Calculated properties

- Hf2Sn2S3Te4Se (Pm): SevenNet-0 (machine-learned potential) (remark: doubtful: it includes the strain energy of another functional's geometry) ΔE_mix vs. Pm Hf2Sn2S3Se5 and Pm Hf2Sn2S3Te5 -15.55 meV atom⁻¹